Relaxed structures from a DFT study of O on N's site near the interface of Al2O3 on GaN(0001)

They can include metastable forms and reference structures, such as a clean host or a free molecule. Learned potentials proposed many of the starting structures, and made any amorphous part.

A periodic cell (Al52Ga75H4N74O80, net moment 1 μB), relaxed in r2SCAN:
285
Lattice="11.4785 0 0 -0.4415 11.47 0 -0.3313 -0.3754 23.6772" pbc="T T T"
N 7.859 5.501 0.044
N 0.791 10.09 0.028
N 8.736 2.462 0.104
N 2.523 4.008 0.074
N 10.952 4.79 0.113
N 6.962 8.553 0.145
N 6.537 0.173 0.222
N 0.332 1.691 0.182
N 4.746 6.267 0.161
N 1.683 7.065 0.243
N 3.904 9.367 0.183
N 10.042 7.834 0.286
N 9.152 10.893 0.278
Ga 7.343 3.736 0.555
Ga 5.153 1.477 0.664
Ga 2.156 2.195 0.696
Ga 4.303 4.476 0.745
Ga 2.541 10.628 0.738
Ga 8.295 0.729 0.841
Ga 10.479 3.015 0.758
Ga 1.223 5.248 0.795
Ga 9.581 6.007 0.795
Ga 6.547 6.755 0.766
Ga 3.478 7.577 0.813
Ga 0.342 8.36 0.827
Ga 5.667 9.828 0.822
Ga 10.966 11.339 0.792
Ga 8.682 9.085 0.881
N 5.194 1.447 2.656
N 2.113 2.207 2.667
N 10.495 2.982 2.712
O 7.396 3.731 2.687
N 4.316 4.495 2.708
N 1.227 5.268 2.737
N 9.61 6.01 2.747
N 6.528 6.779 2.727
N 2.54 10.625 2.702
N 10.951 11.379 2.734
N 8.281 0.705 2.769
N 3.437 7.565 2.75
N 0.354 8.333 2.761
N 8.72 9.092 2.803
N 5.648 9.858 2.758
Ga 3.426 0.933 3.344
Ga 6.505 0.182 3.376
Ga 0.36 1.697 3.36
Ga 8.778 2.443 3.402
Ga 5.577 3.198 3.357
Ga 2.542 3.981 3.362
Ga 10.948 4.754 3.394
Ga 7.858 5.565 3.39
Ga 4.757 6.28 3.367
Ga 1.673 7.049 3.395
Ga 10.064 7.812 3.393
Ga 6.954 8.577 3.409
Ga 3.867 9.36 3.374
Ga 0.795 10.115 3.402
Ga 9.182 10.882 3.4
N 6.519 0.18 5.319
N 3.427 0.937 5.301
N 0.347 1.694 5.316
N 8.739 2.472 5.33
N 5.651 3.225 5.289
N 2.543 3.984 5.318
N 10.945 4.748 5.343
N 7.849 5.511 5.314
N 4.759 6.29 5.315
N 1.664 7.043 5.341
N 10.062 7.806 5.339
N 6.966 8.585 5.348
N 3.867 9.357 5.323
N 0.783 10.106 5.344
N 9.184 10.882 5.344
Ga 4.312 4.503 5.937
Ga 11.391 -0.084 5.998
Ga 8.287 0.673 5.977
Ga 5.186 1.441 5.959
Ga 2.106 2.201 5.979
Ga 10.517 2.965 5.993
Ga 7.408 3.736 5.966
Ga 1.228 5.262 5.995
Ga 9.619 6.024 5.979
Ga 6.525 6.798 5.963
Ga 3.429 7.569 5.958
Ga 0.345 8.322 5.993
Ga 8.746 9.091 5.981
Ga 5.632 9.867 5.968
Ga 2.544 10.629 5.979
N 8.292 0.669 7.923
N 5.175 1.451 7.9
N 2.096 2.199 7.938
N 10.518 2.951 7.947
N 7.414 3.739 7.907
N 4.315 4.51 7.875
N 9.607 6.02 7.923
N 6.541 6.813 7.901
N 3.426 7.574 7.905
N 0.346 8.312 7.944
N 8.765 9.091 7.928
N 5.632 9.882 7.912
N 2.533 10.628 7.926
N -0.075 -0.096 7.952
N 1.218 5.259 7.963
Ga 5.633 3.233 8.515
Ga 2.57 3.977 8.548
Ga 4.767 6.301 8.496
Ga 6.978 8.617 8.523
Ga 3.862 9.363 8.546
Ga 6.51 0.203 8.566
Ga 3.422 0.93 8.589
Ga 0.35 1.667 8.636
Ga 8.738 2.45 8.551
Ga 10.906 4.748 8.588
Ga 7.843 5.528 8.567
Ga 1.677 7.056 8.582
Ga 10.066 7.789 8.592
Ga 0.79 10.083 8.618
Ga 9.195 10.879 8.586
N 5.632 3.253 10.44
N 4.78 6.322 10.416
N 6.485 0.252 10.514
N 3.4 0.925 10.544
N 8.74 2.452 10.487
N 2.602 3.974 10.509
N 7.814 5.533 10.527
N 10.069 7.753 10.546
N 6.989 8.666 10.454
N 3.854 9.375 10.486
N 9.217 10.887 10.532
N 0.345 1.634 10.631
N 10.876 4.744 10.562
N 1.697 7.029 10.566
N 0.801 10.019 10.582
Ga 1.226 5.215 11.007
Ga 10.477 2.928 11.146
Ga 7.393 3.72 11.056
Ga 4.377 4.559 11.073
Ga 6.51 6.869 11.074
Ga 3.488 7.588 11.092
Ga 8.774 9.11 11.096
Ga 5.632 9.923 11.065
Ga 8.28 0.669 11.185
Ga 5.142 1.523 11.179
Ga 2.122 2.212 11.204
Ga 2.538 10.611 11.21
Ga 9.536 6.02 11.279
Ga 0.34 8.238 11.257
Ga -0.51 11.271 11.303
H 8.312 0.618 12.719
O 1.11 5.029 12.84
O 6.581 7.386 12.839
O 7.318 3.368 12.88
O 4.781 4.788 12.915
O 3.879 7.51 12.895
O 9.074 8.967 12.928
O 5.338 9.998 12.882
O 4.775 1.951 12.956
O 1.835 2.452 13.044
O 10.4 3.003 13.087
O 9.03 6.134 13.138
O -0.249 10.711 13.1
O 2.558 10.838 13.095
O 0.225 7.858 13.169
Al 5.606 3.32 13.744
Al 8.139 7.676 13.663
Al 0.517 3.589 13.79
Al 5.294 8.384 13.808
Al 8.734 2.904 13.885
Al 4.028 6.067 13.921
Al 0.84 6.382 13.936
Al 4.168 10.895 13.939
Al 10.571 9.204 14.07
Al 1.135 11.143 14.304
Al 2.858 2.404 14.512
O 8.657 1.337 14.759
O -0.288 5.239 14.828
O 2.426 6.203 14.765
Al 9.342 5.739 14.911
O 6.965 8.624 14.857
O 5.539 0.471 15.009
O 4.118 3.617 14.989
O 4.249 9.422 14.975
O 5.081 6.858 15.068
O 9.651 7.627 15.105
O 0.422 0.789 15.176
O 3.049 0.751 15.22
O 6.645 2.982 15.23
O 8.977 4.02 15.185
O 0.718 9.633 15.235
O 9.444 10.247 15.222
Al 10.149 0.503 15.37
O 1.367 3.15 15.36
Al 7.024 1.179 15.59
O 7.531 5.946 15.655
Al 7.96 9.644 15.944
Al 6.501 7.321 16.126
Al 7.462 4.225 16.285
Al 4.501 0.844 16.494
Al 2.42 6.497 16.51
Al 0.631 1.979 16.629
Al -0.157 5.067 16.628
O 7.254 11.097 16.561
Al 4.342 3.972 16.716
Al 4.071 9.162 16.663
O 10.332 1.436 16.848
O 0.748 6.496 16.913
O 2.587 8.221 16.853
Al 0.98 9.109 16.89
O 9.732 5.829 16.963
Al 9.623 7.616 17.015
O 7.972 8.277 17.087
O 6.145 1.445 17.207
O 3.814 2.376 17.267
O 5.92 4.533 17.36
O 3.23 5.22 17.416
O 5.33 8.062 17.351
O 10.772 8.904 17.435
O -0.016 3.556 17.507
O 3.977 10.759 17.459
O 8.501 3.823 17.772
Al 9.561 2.464 18.023
Al 7.144 0.373 18.078
O 1.518 1.405 18.122
O 1.559 9.865 18.474
Al 9.06 5.367 18.688
O 8.489 1.197 18.761
Al 3.272 2.318 18.943
O 9.696 7.229 19.005
Al 5.07 7.683 19.063
Al 10.266 9.305 19.114
Al 1.529 -0.017 19.208
Al 5.885 4.644 19.18
O 2.127 3.684 19.343
O 5.905 10.801 19.253
O -0.632 11.025 19.301
Al 0.305 3.475 19.383
Al 2.925 5.324 19.368
O 4.647 6.016 19.421
O 3.747 8.819 19.424
O 8.678 10.129 19.352
Al 4.089 10.66 19.356
O 10.56 2.201 19.504
O 10.701 4.964 19.452
O 1.674 6.648 19.461
O 3.394 0.611 19.6
Al 1.943 8.452 19.647
Al 9.86 0.503 19.671
O 4.8 3.277 19.656
O 7.528 5.214 19.694
Al -0.195 6.673 19.812
O 6.499 8.095 19.936
Al 7.11 9.69 19.861
O 0.114 8.51 20.076
O 1.577 -0.275 21.133
O 6.729 2.102 21.348
O 0.534 3.625 21.307
O 3.043 5.136 21.297
O 3.978 10.628 21.322
O 9.32 0.631 21.407
Al 5.223 2.945 21.516
O 5.803 4.773 21.529
O 2.039 8.656 21.467
O 3.404 2.292 21.551
O 8.958 3.862 21.572
Al 7.599 5.137 21.617
O 10.785 6.324 21.555
O 7.237 9.761 21.633
Al 3.163 0.462 21.67
O 8.018 6.918 21.724
O 4.827 7.645 21.738
O 10.021 9.264 21.733
Al 0.473 9.594 21.759
Al 8.354 2.133 21.876
Al 2.231 3.646 21.863
Al 10.607 4.526 21.906
Al 6.628 8.071 21.884
Al 4.474 5.9 21.975
Al 3.664 9.009 22.006
Al 9.627 7.528 22.137
Al 8.762 10.478 22.137
H -0.017 1.294 22.837
H 6.239 -0.236 22.878
H 1.349 6.717 22.899
N 3.089 0.512 23.644
N 5.246 2.864 23.65

A periodic cell (Al52Ga75H4N74O80, charge +1), relaxed in r2SCAN:
285
Lattice="11.4785 0 0 -0.4415 11.47 0 -0.3313 -0.3754 23.6772" pbc="T T T"
N 5.58 3.238 0
N 0.791 10.091 0.033
N 8.735 2.463 0.114
N 2.524 4.008 0.078
N 10.951 4.79 0.112
N 7.858 5.499 0.062
N 6.536 0.172 0.227
N 0.332 1.692 0.186
N 4.745 6.267 0.167
N 1.682 7.066 0.245
N 6.961 8.553 0.15
N 3.903 9.368 0.183
N 10.041 7.832 0.291
N 9.151 10.892 0.28
Ga 7.343 3.736 0.544
Ga 5.152 1.474 0.667
Ga 2.157 2.197 0.695
Ga 4.302 4.478 0.747
Ga 2.541 10.627 0.736
Ga 8.294 0.727 0.839
Ga 10.48 3.018 0.757
Ga 1.223 5.248 0.79
Ga 9.583 6.006 0.794
Ga 6.545 6.756 0.767
Ga 3.477 7.579 0.811
Ga 0.341 8.36 0.825
Ga 5.665 9.826 0.819
Ga 10.965 11.339 0.79
Ga 8.682 9.085 0.879
N 5.196 1.446 2.662
N 2.113 2.208 2.668
N 10.494 2.983 2.713
O 7.4 3.729 2.708
N 4.319 4.495 2.712
N 1.229 5.267 2.735
N 9.611 6.007 2.748
N 6.529 6.776 2.729
N 3.437 7.565 2.75
N 2.541 10.626 2.703
N 10.951 11.38 2.734
N 8.279 0.706 2.769
N 0.353 8.332 2.762
N 8.72 9.093 2.803
N 5.648 9.855 2.757
Ga 3.425 0.933 3.343
Ga 6.505 0.178 3.375
Ga 0.36 1.697 3.358
Ga 8.783 2.438 3.402
Ga 5.574 3.196 3.358
Ga 2.543 3.981 3.362
Ga 10.952 4.755 3.393
Ga 7.86 5.569 3.389
Ga 4.755 6.282 3.366
Ga 1.673 7.049 3.393
Ga 10.064 7.812 3.39
Ga 6.954 8.576 3.407
Ga 3.866 9.359 3.372
Ga 0.795 10.115 3.4
Ga 9.182 10.882 3.397
N 6.519 0.181 5.316
N 3.426 0.938 5.298
N 0.346 1.695 5.312
N 8.739 2.473 5.324
N 5.652 3.225 5.285
N 2.543 3.984 5.315
N 10.945 4.749 5.339
N 7.849 5.51 5.309
N 4.759 6.291 5.311
N 1.664 7.042 5.337
N 10.062 7.806 5.335
N 6.967 8.585 5.344
N 3.866 9.357 5.319
N 0.783 10.107 5.34
N 9.183 10.883 5.34
Ga 4.312 4.504 5.934
Ga 11.392 -0.084 5.995
Ga 8.287 0.673 5.973
Ga 5.186 1.44 5.956
Ga 2.105 2.201 5.977
Ga 10.518 2.965 5.99
Ga 7.408 3.737 5.966
Ga 1.229 5.263 5.993
Ga 9.62 6.025 5.976
Ga 6.525 6.798 5.96
Ga 3.429 7.57 5.956
Ga 0.346 8.322 5.99
Ga 8.746 9.091 5.978
Ga 5.632 9.866 5.965
Ga 2.544 10.629 5.977
N -0.074 -0.096 7.945
N 8.294 0.67 7.915
N 5.176 1.451 7.893
N 2.097 2.199 7.932
N 10.519 2.951 7.94
N 7.416 3.738 7.901
N 4.316 4.509 7.868
N 9.608 6.02 7.916
N 6.543 6.812 7.894
N 3.427 7.573 7.899
N 0.347 8.312 7.938
N 8.766 9.091 7.921
N 5.633 9.881 7.905
N 2.534 10.629 7.92
N 1.218 5.259 7.957
Ga 8.739 2.45 8.55
Ga 5.635 3.232 8.512
Ga 2.572 3.977 8.546
Ga 4.768 6.301 8.493
Ga 6.98 8.617 8.52
Ga 3.863 9.363 8.544
Ga 6.512 0.202 8.562
Ga 3.422 0.93 8.587
Ga 0.351 1.667 8.634
Ga 10.907 4.748 8.585
Ga 7.844 5.528 8.565
Ga 1.678 7.056 8.579
Ga 10.067 7.789 8.589
Ga 0.791 10.083 8.616
Ga 9.196 10.879 8.583
N 5.634 3.254 10.432
N 4.782 6.322 10.41
N 6.99 8.666 10.447
N 6.488 0.251 10.504
N 3.4 0.926 10.537
N 8.742 2.452 10.481
N 2.603 3.975 10.503
N 7.816 5.533 10.52
N 10.071 7.754 10.538
N 3.854 9.376 10.479
N 9.218 10.888 10.525
N 0.347 1.636 10.624
N 10.878 4.744 10.554
N 1.699 7.03 10.558
N 0.802 10.02 10.576
Ga 1.227 5.217 11.005
Ga 10.478 2.929 11.145
Ga 7.394 3.72 11.053
Ga 4.379 4.558 11.07
Ga 6.511 6.869 11.073
Ga 3.49 7.588 11.089
Ga 8.775 9.111 11.094
Ga 5.634 9.923 11.062
Ga 8.28 0.669 11.182
Ga 5.146 1.522 11.173
Ga 2.125 2.213 11.205
Ga 2.539 10.612 11.208
Ga 9.537 6.021 11.276
Ga 0.341 8.239 11.254
Ga -0.509 11.272 11.301
H 8.314 0.613 12.715
O 1.108 5.034 12.834
O 6.585 7.388 12.834
O 4.786 1.944 12.945
O 7.321 3.368 12.874
O 4.782 4.786 12.908
O 3.883 7.508 12.888
O 9.077 8.967 12.922
O 5.338 9.998 12.875
O 1.834 2.457 13.042
O 10.399 3.007 13.079
O 9.036 6.135 13.13
O -0.247 10.716 13.095
O 2.559 10.84 13.089
O 0.228 7.86 13.159
Al 5.607 3.315 13.739
Al 8.143 7.677 13.662
Al 0.513 3.596 13.789
Al 5.296 8.385 13.805
Al 8.734 2.904 13.883
Al 4.031 6.066 13.917
Al 0.844 6.386 13.934
Al 4.17 10.898 13.934
Al 10.573 9.207 14.069
Al 1.137 11.145 14.305
Al 2.848 2.406 14.518
O 8.659 1.336 14.754
O -0.285 5.239 14.823
O 2.43 6.203 14.76
Al 9.345 5.739 14.905
O 6.967 8.625 14.853
O 5.54 0.472 15.007
O 4.116 3.614 14.982
O 4.251 9.424 14.97
O 5.083 6.859 15.063
O 9.653 7.626 15.099
O 0.423 0.788 15.181
O 3.048 0.75 15.214
O 6.649 2.982 15.223
O 8.981 4.02 15.182
O 0.717 9.63 15.231
O 9.446 10.247 15.219
Al 10.149 0.504 15.373
O 1.361 3.153 15.359
Al 7.027 1.179 15.587
O 7.536 5.949 15.649
Al 7.96 9.646 15.942
Al 6.503 7.322 16.123
Al 7.464 4.227 16.278
Al 4.503 0.844 16.489
Al 2.424 6.5 16.506
Al 0.627 1.983 16.632
Al -0.152 5.07 16.625
O 7.257 11.1 16.561
Al 4.34 3.974 16.709
Al 4.073 9.165 16.658
O 10.33 1.443 16.85
O 0.749 6.504 16.902
O 2.591 8.223 16.853
Al 0.98 9.104 16.887
O 9.736 5.829 16.965
Al 9.624 7.615 17.01
O 7.974 8.278 17.084
O 6.146 1.448 17.204
O 3.813 2.377 17.26
O 5.918 4.537 17.349
O 5.331 8.063 17.35
O 3.228 5.219 17.416
O 10.771 8.904 17.435
O -0.009 3.564 17.513
O 3.976 10.761 17.459
O 8.498 3.825 17.772
Al 9.553 2.463 18.027
Al 7.142 0.374 18.076
O 1.521 1.411 18.128
O 1.558 9.863 18.476
Al 9.06 5.368 18.689
O 8.485 1.195 18.768
Al 3.261 2.314 18.93
O 9.694 7.226 19.011
Al 5.071 7.683 19.061
Al 10.267 9.307 19.112
Al 1.529 -0.018 19.209
Al 5.884 4.643 19.164
O 5.904 10.802 19.254
O -0.632 11.027 19.303
Al 0.303 3.473 19.385
O 2.129 3.683 19.355
Al 2.924 5.326 19.367
O 4.648 6.015 19.424
O 3.747 8.818 19.434
O 8.681 10.129 19.368
Al 4.088 10.66 19.354
O 10.556 2.202 19.506
O 10.694 4.959 19.474
O 1.67 6.647 19.462
O 3.392 0.613 19.606
Al 1.941 8.451 19.648
Al 9.859 0.503 19.675
O 4.802 3.276 19.653
O 7.523 5.21 19.696
Al -0.198 6.673 19.817
O 6.497 8.095 19.94
Al 7.107 9.691 19.864
O 0.111 8.513 20.081
O 1.576 -0.273 21.14
O 0.533 3.617 21.316
O 3.041 5.139 21.302
O 3.979 10.63 21.328
O 9.321 0.633 21.416
O 6.724 2.098 21.368
Al 5.221 2.947 21.502
O 5.801 4.768 21.548
O 2.036 8.654 21.472
O 3.415 2.294 21.566
O 8.952 3.861 21.581
Al 7.595 5.134 21.609
O 10.788 6.327 21.564
O 7.233 9.76 21.638
Al 3.165 0.463 21.668
O 8.015 6.912 21.733
O 4.828 7.644 21.748
O 10.021 9.262 21.746
Al 0.472 9.593 21.757
Al 8.353 2.131 21.879
Al 2.233 3.646 21.859
Al 10.606 4.527 21.896
Al 6.627 8.07 21.883
Al 4.473 5.9 21.977
Al 3.663 9.008 22.001
Al 9.625 7.527 22.139
Al 8.759 10.476 22.135
H -0.016 1.296 22.842
H 6.235 -0.236 22.883
H 1.348 6.72 22.902
N 3.089 0.514 23.651

A periodic cell (Al52Ga75H4N74O80, charge +3), relaxed in r2SCAN:
285
Lattice="11.4785 0 0 -0.4415 11.47 0 -0.3313 -0.3754 23.6772" pbc="T T T"
N 5.571 3.237 0.019
N 0.784 10.09 0.043
N 8.727 2.465 0.121
N 2.517 4.008 0.077
N 10.941 4.791 0.115
N 7.849 5.501 0.078
N 6.528 0.174 0.234
N 0.324 1.693 0.192
N 4.737 6.267 0.176
N 6.954 8.553 0.161
N 3.896 9.368 0.187
N 1.673 7.066 0.253
N 10.031 7.833 0.303
N 9.143 10.895 0.288
Ga 7.333 3.736 0.528
Ga 5.143 1.475 0.665
Ga 2.149 2.199 0.688
Ga 4.29 4.479 0.745
Ga 2.533 10.628 0.732
Ga 8.286 0.73 0.838
Ga 10.471 3.02 0.753
Ga 1.213 5.247 0.783
Ga 9.574 6.006 0.794
Ga 6.536 6.757 0.768
Ga 3.468 7.58 0.808
Ga 0.331 8.361 0.825
Ga 5.656 9.828 0.816
Ga 10.957 11.34 0.788
Ga 8.673 9.089 0.88
N 5.19 1.445 2.67
N 2.108 2.206 2.672
N 10.49 2.982 2.718
O 7.395 3.728 2.733
N 4.31 4.495 2.719
N 1.222 5.265 2.738
N 6.522 6.776 2.739
N 2.535 10.624 2.709
N 10.947 11.379 2.74
N 8.274 0.705 2.776
N 9.605 6.005 2.756
N 3.429 7.564 2.755
N 0.347 8.33 2.769
N 8.714 9.092 2.812
N 5.642 9.855 2.763
Ga 3.421 0.933 3.338
Ga 6.501 0.178 3.37
Ga 0.355 1.697 3.354
Ga 8.776 2.44 3.397
Ga 5.572 3.197 3.352
Ga 2.537 3.978 3.357
Ga 10.947 4.752 3.39
Ga 7.853 5.564 3.386
Ga 4.749 6.28 3.362
Ga 1.667 7.045 3.389
Ga 10.056 7.808 3.386
Ga 6.948 8.573 3.403
Ga 3.861 9.357 3.367
Ga 0.79 10.113 3.397
Ga 9.177 10.882 3.392
N 6.516 0.181 5.32
N 3.42 0.937 5.301
N 0.342 1.694 5.317
N 8.735 2.473 5.329
N 5.646 3.226 5.289
N 2.536 3.983 5.319
N 10.94 4.747 5.344
N 7.843 5.511 5.314
N 4.753 6.291 5.315
N 1.657 7.041 5.342
N 10.056 7.805 5.341
N 6.962 8.586 5.348
N 3.861 9.357 5.323
N 0.778 10.105 5.346
N 9.18 10.882 5.345
Ga 4.305 4.504 5.931
Ga 11.385 -0.081 5.995
Ga 8.282 0.677 5.968
Ga 5.179 1.443 5.95
Ga 2.097 2.201 5.977
Ga 10.511 2.966 5.99
Ga 7.403 3.738 5.962
Ga 1.221 5.261 5.994
Ga 9.613 6.025 5.976
Ga 6.52 6.799 5.958
Ga 3.422 7.57 5.955
Ga 0.337 8.323 5.991
Ga 8.74 9.094 5.976
Ga 5.626 9.869 5.961
Ga 2.537 10.63 5.976
N 8.297 0.663 7.916
N 5.176 1.445 7.891
N 2.097 2.194 7.936
N 10.521 2.944 7.945
N 7.418 3.732 7.901
N 4.315 4.504 7.87
N 9.608 6.014 7.92
N 6.543 6.807 7.896
N 3.425 7.567 7.9
N 0.347 8.306 7.943
N 8.767 9.085 7.925
N 5.632 9.876 7.906
N 2.532 10.623 7.923
N -0.071 -0.101 7.951
N 1.218 5.253 7.961
Ga 5.639 3.226 8.511
Ga 4.771 6.292 8.498
Ga 6.981 8.607 8.526
Ga 3.865 9.353 8.548
Ga 6.515 0.194 8.559
Ga 3.426 0.922 8.593
Ga 0.355 1.66 8.648
Ga 8.743 2.444 8.554
Ga 2.575 3.97 8.556
Ga 10.909 4.74 8.596
Ga 7.847 5.52 8.572
Ga 1.679 7.047 8.588
Ga 10.068 7.779 8.601
Ga 0.792 10.073 8.627
Ga 9.199 10.87 8.589
N 5.636 3.251 10.425
N 4.785 6.315 10.412
N 6.991 8.664 10.448
N 6.496 0.244 10.496
N 3.402 0.92 10.537
N 8.746 2.44 10.483
N 2.606 3.97 10.507
N 7.817 5.529 10.522
N 10.072 7.744 10.545
N 3.854 9.37 10.477
N 9.23 10.876 10.529
N 0.352 1.629 10.631
N 10.877 4.738 10.557
N 1.7 7.025 10.559
N 0.805 10.009 10.583
Ga 1.223 5.214 11.023
Ga 7.393 3.719 11.063
Ga 4.376 4.553 11.087
Ga 6.51 6.867 11.094
Ga 3.486 7.587 11.106
Ga 8.771 9.108 11.118
Ga 5.63 9.923 11.08
Ga 8.278 0.669 11.189
Ga 5.147 1.52 11.177
Ga 2.126 2.211 11.229
Ga 10.477 2.926 11.168
Ga 2.536 10.61 11.229
Ga 9.535 6.017 11.305
Ga 0.337 8.233 11.283
Ga -0.508 11.274 11.33
H 8.337 0.553 12.72
O 1.105 5.036 12.841
O 6.594 7.396 12.84
O 4.796 1.936 12.934
O 7.323 3.352 12.868
O 4.794 4.783 12.908
O 3.894 7.507 12.889
O 9.083 8.958 12.929
O 5.329 10.008 12.88
O 1.834 2.459 13.05
O 10.395 3.008 13.084
O 9.039 6.128 13.139
O -0.244 10.713 13.103
O 2.553 10.827 13.09
O 0.231 7.85 13.163
Al 8.148 7.673 13.691
Al 5.607 3.304 13.752
Al 0.505 3.605 13.811
Al 5.302 8.395 13.826
Al 8.725 2.908 13.903
Al 4.044 6.065 13.925
Al 0.851 6.384 13.957
Al 4.157 10.91 13.954
Al 10.574 9.198 14.102
Al 1.138 11.133 14.334
Al 2.835 2.397 14.539
O 8.66 1.323 14.734
O -0.277 5.226 14.831
O 2.446 6.194 14.758
Al 9.353 5.736 14.928
O 6.968 8.633 14.858
O 5.545 0.484 15.006
O 4.121 3.599 14.978
O 4.255 9.433 14.977
O 5.091 6.867 15.065
O 9.651 7.629 15.1
O 3.06 0.727 15.199
O 0.428 0.776 15.207
O 6.667 2.981 15.216
O 8.983 4.022 15.192
O 0.706 9.604 15.231
O 9.442 10.252 15.223
Al 10.15 0.509 15.385
O 1.362 3.144 15.364
Al 7.034 1.178 15.594
O 7.541 5.958 15.646
Al 7.958 9.653 15.953
Al 6.506 7.328 16.138
Al 7.459 4.235 16.282
Al 4.512 0.847 16.499
Al 2.44 6.513 16.503
Al -0.133 5.1 16.641
O 7.26 11.111 16.569
Al 0.62 2.001 16.652
Al 4.326 3.973 16.71
Al 4.081 9.176 16.67
O 10.315 1.491 16.838
O 0.745 6.573 16.843
O 2.61 8.228 16.854
Al 0.971 9.056 16.89
O 9.744 5.833 16.965
Al 9.614 7.617 17.03
O 7.967 8.28 17.089
O 6.148 1.458 17.206
O 3.8 2.373 17.252
O 5.906 4.543 17.336
O 3.205 5.213 17.415
O 5.332 8.067 17.358
O 10.753 8.912 17.438
O 0.035 3.599 17.525
O 3.981 10.769 17.469
O 8.487 3.838 17.777
Al 9.519 2.464 18.042
Al 7.13 0.377 18.086
O 1.52 1.418 18.138
O 1.546 9.849 18.473
Al 9.053 5.372 18.697
O 8.474 1.194 18.78
Al 3.24 2.307 18.923
O 9.684 7.219 19.011
Al 5.065 7.685 19.069
Al 10.267 9.325 19.113
Al 1.528 -0.025 19.206
Al 5.872 4.646 19.151
O 5.899 10.803 19.264
O -0.636 11.04 19.299
Al 0.298 3.478 19.391
O 2.128 3.681 19.382
Al 2.912 5.329 19.373
O 4.637 6.015 19.422
O 1.649 6.646 19.449
O 3.741 8.819 19.448
O 8.679 10.133 19.388
Al 4.086 10.66 19.366
O 10.545 2.211 19.501
O 10.68 4.96 19.494
O 3.385 0.61 19.612
O 4.798 3.275 19.644
Al 9.856 0.51 19.685
O 7.507 5.214 19.695
Al 1.932 8.45 19.652
Al -0.213 6.679 19.832
Al 7.103 9.693 19.873
O 6.491 8.097 19.95
O 0.096 8.517 20.089
O 1.57 -0.279 21.144
O 0.52 3.611 21.325
O 3.028 5.15 21.309
O 3.974 10.631 21.339
O 9.321 0.639 21.427
O 6.711 2.092 21.384
Al 5.21 2.947 21.479
O 2.025 8.645 21.479
O 3.415 2.295 21.574
O 8.936 3.863 21.588
O 5.79 4.763 21.559
Al 7.582 5.136 21.596
O 10.78 6.333 21.578
Al 3.159 0.463 21.662
O 8.005 6.91 21.745
O 7.226 9.761 21.65
Al 2.225 3.646 21.845
O 4.822 7.642 21.759
O 10.016 9.264 21.765
Al 0.463 9.59 21.758
Al 8.344 2.132 21.878
Al 10.593 4.529 21.887
Al 6.619 8.07 21.883
Al 4.465 5.899 21.979
Al 3.654 9.005 21.996
Al 9.615 7.53 22.146
Al 8.754 10.479 22.137
H -0.025 1.298 22.847
H 6.227 -0.233 22.889
H 1.339 6.722 22.908
N 3.081 0.514 23.657
